Simulation summary

Calculations on SrOs2O6 in Amm2 with r²SCAN yield a formation energy of -1.63 eV per atom.
Calculations on CsCo2S2 in I4/mmm with r²SCAN (remark: the magnetic order is undecided) yield a net magnetic moment of 0.00 μB per atom.
With r²SCAN, we obtain for Lu2HfRe5Al in C2/m a volume of 17.6 Å³ per atom.
With HSE, we obtain for RbScHf2O6 in P-3m1 a calculated least direct gap of 5.66 eV.
With DD-r2SCANH with spin-orbit coupling, we obtain for BaLuHgF7 in I4mm a calculated band gap of 6.83 eV.
With r2SCAN+rVV10, we obtain for CsSnI3 in Pnma (remark: the crystal is unstable) an energy to give off solid I of 0.83 eV per atom.
With HSE, we obtain for S2Br2 in Aea2 a calculated band gap of 2.88 eV.
Calculations on Cs3Co2Fe3O10 in C2 with r2SCAN+U yield a lead of parallel spins over the best other order of -554 meV per magnetic atom.